Crystal; Symmetry; Method; Result; experiment
zincblende AlSb; -; HSE06 with spin-orbit coupling; "bandgap calculated using HSE06 with SOC 1.54 eV; HSE06 valence-band split-off energy 0.722 eV; HSE06 spin splitting at the valence band maximum 0.000 meV; CB-edge spin splitting Δc from HSE06 1 meV; ΔE_valley (VBM, HSE06) 0.000 meV; HSE06 lowest direct band gap minus fundamental band gap, both including spin–orbit coupling 0.56 eV"; band gap 1.6 eV (sphalerite, 298 K)
cubic CuLi2Sb; F-43m; HSE06 with spin-orbit coupling; "bandgap calculated using HSE06 with SOC 0.75 eV; HSE06 valence-band split-off energy 0.616 eV; HSE06 spin splitting at the valence band maximum 0.000 meV; CB-edge spin splitting Δc from HSE06 0.000 meV; HSE06 Rashba coefficient αR at the CBM 0.03 eV Å; ΔE_valley (VBM, HSE06) 0.000 meV"; -
tetragonal AuS2Tl; P4/mbm; HSE06 with spin-orbit coupling; "bandgap calculated using HSE06 with SOC 0.52 eV; HSE06 spin splitting at the valence band maximum 0.000 meV; αR (VBM, HSE06) 0.00 eV Å; CB-edge spin splitting Δc from HSE06 0.000 meV; HSE06 Rashba coefficient αR at the CBM 0.00 eV Å; ΔE_valley (VBM, HSE06) 0.000 meV"; -